Computed values

| Crystal | Space group | Case | Theory | Remark | Result |
|---|---|---|---|---|---|
| gas-phase reaction Ru(tmm)(CO)2 + Si(OH)(NH2)3 → RuH(OSi(NH2)3)(tmm)(CO)2 | - | second reactant: a molecular model of a silanol on nitride; surface modeled: silicon nitride; tmm: trimethylenemethane | PBE0-D3(BJ)//ωB97X-D3(BJ) | not checked against measurements; the pair has a much lower bound form, so the molecule may stay on the site instead; the new group bends back onto the metal, which a surface may not allow; a species has a lower, rearranged form; a species is a high-lying triplet, not what would really form | reaction enthalpy ΔH_r (298 K) 90.1 kJ/mol |
| V2AlC | P63/mmc | neutral vanadium vacancy, referenced to elemental V | PBEsol on rescaled r²SCAN geometries | not checked against measurements | formation enthalpy 3.97 eV |